Calculated properties

With PET-OMAD, anharmonic (SCPH) (on a structure that the potential relaxed and DFT didn't), we obtain for rhombohedral NaAg2SbCl6 in R-3 (temperature: 300) a lowest static phonon frequency in the supercell at room temperature (SCPH, machine-learned potential) of 5 cm-1, a lowest cell-doubling ω_static (SCPH, 300 K, MLIP) of 5 cm-1, a σ^A(300 K) from SCPH using an ML potential of 0.50 and a F_vib(300 K, SCPH, MLIP) of -60.0 meV atom⁻¹.
Calculations on tetragonal BeAl2SnAs4 in I-4 (temperature: 300) with PET-MAD, anharmonic (SCPH), on a structure that the potential relaxed and DFT didn't yield a lowest static phonon frequency in the supercell at room temperature (SCPH, machine-learned potential) of 47 cm-1, a lowest cell-doubling ω_static (SCPH, 300 K, MLIP) of 63 cm-1, a static frequency of the lowest-lying zone-centre optic mode, provided it is polar, at room temperature by SCPH with a machine-learning interatomic potential of 97 cm-1, a σ^A(300 K) from SCPH using an ML potential of 0.18, a F_vib(300 K, SCPH, MLIP) of 2.0 meV atom⁻¹ and a minimum T with no imaginary phonon modes (SCPH + MLIP) of 0.0 K.
With PET-OMAD, anharmonic (SCPH) (on a structure that the potential relaxed and DFT didn't), we obtain for cubic strontium dibromide in Fm-3m (temperature: 300) a lowest static phonon frequency in the supercell at room temperature (SCPH, machine-learned potential) of 26 cm-1, a lowest cell-doubling ω_static (SCPH, 300 K, MLIP) of 32 cm-1, a static frequency of the lowest-lying zone-centre optic mode, provided it is polar, at room temperature by SCPH with a machine-learning interatomic potential of 94 cm-1, a σ^A(300 K) from SCPH using an ML potential of 0.38, a F_vib(300 K, SCPH, MLIP) of -68.6 meV atom⁻¹ and a minimum T with no imaginary phonon modes (SCPH + MLIP) of 0.0 K.
With PET-MAD, anharmonic (SCPH), on a structure that the potential relaxed and DFT didn't, we obtain for LiAlSiO4 in I-4 (temperature: 300) a lowest static phonon frequency in the supercell at room temperature (SCPH, machine-learned potential) of 83 cm-1, a lowest cell-doubling ω_static (SCPH, 300 K, MLIP) of 83 cm-1, a static frequency of the lowest-lying zone-centre optic mode, provided it is polar, at room temperature by SCPH with a machine-learning interatomic potential of 227 cm-1, a σ^A(300 K) from SCPH using an ML potential of 0.20, a F_vib(300 K, SCPH, MLIP) of 75.4 meV atom⁻¹ and a minimum T with no imaginary phonon modes (SCPH + MLIP) of 0.0 K.
With PET-OMat, anharmonic (SCPH) (on a structure that the potential relaxed and DFT didn't), we obtain for rhombohedral TlAcF6 in R-3 (temperature: 300) a lowest static phonon frequency in the supercell at room temperature (SCPH, machine-learned potential) of -13 cm-1, a lowest cell-doubling ω_static (SCPH, 300 K, MLIP) of 26 cm-1, a static frequency of the lowest-lying zone-centre optic mode, provided it is polar, at room temperature by SCPH with a machine-learning interatomic potential of 65 cm-1 and a σ^A(300 K) from SCPH using an ML potential of 0.35.
With PET-MAD, anharmonic (SCPH), on a structure that the potential relaxed and DFT didn't, we obtain for tetragonal lithium borofluoride in I-4 (temperature: 300) a lowest static phonon frequency in the supercell at room temperature (SCPH, machine-learned potential) of -16 cm-1, a lowest cell-doubling ω_static (SCPH, 300 K, MLIP) of -16 cm-1, a static frequency of the lowest-lying zone-centre optic mode, provided it is polar, at room temperature by SCPH with a machine-learning interatomic potential of 46 cm-1 and a σ^A(300 K) from SCPH using an ML potential of 0.37.
Calculations on perovskite SrPdH3 (temperature: 300) with PET-MAD, anharmonic (SCPH), on a structure that the potential relaxed and DFT didn't yield a lowest static phonon frequency in the supercell at room temperature (SCPH, machine-learned potential) of -323 cm-1, a lowest cell-doubling ω_static (SCPH, 300 K, MLIP) of -323 cm-1 and a σ^A(300 K) from SCPH using an ML potential of 0.65.